Crystal, System, Functional, Remark, Result
"initially bare monoclinic ZrO2(-111), then modified (O replaced by 2 Cl: 5.3 per nm²)", "recoil ejection of ZrCl3 from the surface, kick along the outward normal to the group ZrCl3 as a whole, which has 3 Zr-Cl bonds to the surface and whose Zr lies 1.59 Å below the highest atom, 1.33 nm² cell at 0 K, one trajectory after a recoil of 2.031 eV, the departing fragment being the kicked atoms with any ligands that hung on them, less any that have broken away", r2SCAN molecular dynamics, "may be off, as the trajectory didn't conserve energy well", force pulling the departing fragment back (at 38.04 fs) 2.04 eV/Å; force pulling the departing fragment back (at 98.04 fs) 1.83 eV/Å; force pulling the departing fragment back (at 257.04 fs) 0.34 eV/Å; force pulling the departing fragment back (at 410.03 fs) 0.39 eV/Å
"initially bare amorphous HfO2, then modified (O replaced by 2 F: 10.0 per nm²)", "recoil ejection of HfF from the surface, kick along the outward normal to the group HfF as a whole with ligands that it shared with its neighbours, which has 5 Hf-O, 2 Hf-F and 1 F-Hf bonds to the surface and whose Hf lies 3.97 Å below the highest atom, 1.19 nm² cell at 0 K, one trajectory after a recoil of 21.07 eV, the departing fragment being the kicked atoms with any ligands that hung on them, less any that have broken away", r2SCAN molecular dynamics, "may be off, as the trajectory didn't conserve energy well; a learned potential made the glass", force pulling the departing fragment back (at 13.11 fs) 7.53 eV/Å; force pulling the departing fragment back (at 23.89 fs) 7.19 eV/Å; force pulling the departing fragment back (at 38.15 fs) 5.10 eV/Å; force pulling the departing fragment back (at 53.73 fs) 3.91 eV/Å; force pulling the departing fragment back (at 71.16 fs) 2.59 eV/Å; force pulling the departing fragment back (at 87.93 fs) 2.01 eV/Å